Simulation summary

r²SCAN with HSE06 band edges predicts that an O monovacancy in wolframite InO4Ta (P2/c, no. 13) (Wyckoff position 4g (0.24, 0.12, 0.6)) (remark: further charges may be stable) has a number of singly occupied orbitals in the +2 charge state of 0.00, a number of singly occupied orbitals in the 0 charge state of 0.00, a number of singly occupied orbitals in the -1 charge state of 1 and a number of singly occupied orbitals in the -2 charge state of 0.00.
r2SCAN meta-GGA predicts that AlOSc3(110) surface (Pm-3m, no. 221) (top layer half a plane of Sc, then ScAlO) has a surface energy γ of 1.65 J m⁻².